With r2SCAN, we obtain for orthorhombic HfZr<sub>3</sub>Ga<sub>2</sub> (Fmm2) a volume of 20.2 Å³ per atom.

With r2SCAN, we obtain for tetragonal WCoIrRh (I-4m2) a volume of 13.7 Å³ per atom.

With PBEsol, we obtain for trigonal InGa<sub>3</sub>Al<sub>2</sub>As<sub>6</sub> (P3m1) a volume of 23.6 Å³ per atom.

With r2SCAN+SOC, we obtain for monoclinic La<sub>2</sub>LuScO<sub>6</sub> (P2<sub>1</sub>/c) a volume of 14.0 Å³ per atom.

With rev-vdW-DF2, we obtain for TaAs (I41md) a volume of 17.4 Å³ per atom.

Calculations on tetragonal MoRuRhSi (I4/mmm) with AM05 yield a volume of 13.2 Å³ per atom.

With LDA, we obtain for orthorhombic InGaPAs (Pmm2) a volume of 23.5 Å³ per atom.

With MACE-MPA-0 (machine-learned potential), we obtain for monoclinic MgBi<sub>2</sub>O<sub>4</sub> (C2/m) a volume of 15.7 Å³ per atom.

Calculations on monoclinic Mg<sub>2</sub>Sn<sub>3</sub>O<sub>8</sub> (C2/m) with rigid-ion Morse (force field) yield a volume of 12.5 Å³ per atom.

Calculations on rhombohedral BaCaPCl (R3m) with r2SCAN yield a volume of 30.4 Å³ per atom.

Calculations on InAl4Sb5 (Imm2) (+3% biaxial strain in the (001) plane) with r2SCAN yield a volume of 31.4 Å³ per atom.

Calculations on tetragonal Ta<sub>2</sub>RuNi (P4/mmm) with LDA yield a volume of 14.4 Å³ per atom.

With r2SCAN, we obtain for YSc2Al2N5 (I4/mmm) a volume of 11.1 Å³ per atom.

Calculations on Au2HgSiTe4 (I-42m) with WC yield a volume of 31.3 Å³ per atom.

Calculations on Ca3CdO4 (Pmmm) with MACE-MPA-0 (machine-learned potential) yield a volume of 14.0 Å³ per atom.

With MACE-MPA-0 (machine-learned potential), we obtain for tetragonal ZrRuCo<sub>2</sub>C (P4/mmm) a volume of 12.1 Å³ per atom.